* NiAs-type NiS (11-20) surface, 5.1 Å film: DFT (LDA) surface energy γ 0.93 J/m²
* SrBr2 (100) surface (Pnma), 11.5 Å film: DFT-PBE surface energy γ 0.10 J/m²
* Zn2SeTe (11-20) surface (P3m1), 4.2 Å film: SevenNet-0 (machine-learned potential) surface energy γ 0.15 J/m²
* Ge2Sb2Te5 (Cm), (010) surface, 9.0 Å film: DFT-r2SCAN surface energy γ 0.19 J/m²
* AgTlTe (Pnma), (010) surface, 9.9 Å film: DFT-PBEsol (remark: doubtful: it includes the strain energy of another functional's geometry) surface energy γ 0.32 J/m²
* AlSb (F-43m), (110) surface, 4.4 Å film: RPBE (remark: doubtful: it includes the strain energy of another functional's geometry) surface energy γ 0.38 J/m²
* Cu3Au-type ZnPt3 (111) surface, 4.5 Å film: DFT-PBEsol surface energy γ 1.84 J/m²
* HgCdS2 (11-20) surface (P3m1), 6.2 Å film: PW91 surface energy γ 0.31 J/m²
* ZnMgF4 (100) surface (Cmmm), 10.1 Å film: SevenNet-l3i5 (machine-learned potential) surface energy γ 0.48 J/m²
* InSc2N3 (001) surface (Immm), 14.4 Å film: PET-MAD-S 1.6 (machine-learned potential) surface energy γ 2.87 J/m²
* half-Heusler NiMnSb (F-43m), (110) surface, 10.3 Å film: SevenNet-l3i5 (machine-learned potential) surface energy γ 1.21 J/m²
* stishovite (SiO2), (100) slab, 6.3 Å film: SevenNet-l3i5+D3(BJ) (machine-learned potential) surface energy γ 1.55 J/m² [measured: SiO2 (amorphous): mean surface energy 0.26 J/m² (296 K, total surface energy, anhydrous, heat of solution)]
* Ga3As2Sb (010) surface (Cc), 10.7 Å film: MACE-MPA-0+D3(BJ) (machine-learned potential) surface energy γ 0.70 J/m²
* AlB2P2As (010) surface (Imm2), 3.4 Å film: PET-OMat-S+D3(BJ) (machine-learned potential) surface energy γ 0.95 J/m²
* AgLiCl2 (110) surface (P4/mmm), 13.3 Å film: MS2 (remark: doubtful: it includes the strain energy of another functional's geometry) surface energy γ 0.10 J/m²
* PdFe (11-20) surface (R-3m), 8.0 Å film: DFT (LDA) (remark: doubtful: it includes the strain energy of another functional's geometry) surface energy γ 2.42 J/m²